Task: estimate the r2SCAN with HSE06 band edges result for molybdenum mononitride on indium phosphide (110) (remark: this method failed a lab check: a barrier's change between two contacts on one III–V crystal; this method failed a lab check: a barrier's change between two nitrides or other such compounds on Si or Ge).
Answer: Schottky barrier to the conduction band 0.340 eV and Schottky barrier to the valence band 0.996 eV

Q: What does r2SCAN+rVV10 give for P42/mnm IrO2(101) on P6/mmm ThIr5(10-10)?
A: The work per unit area to separate the interface into two free surfaces is 4.06 J m⁻², the shortest nearest-neighbor distance across the interface is 2.12 Å and the work function of IrO2 minus that of ThIr5 is 1.91 eV.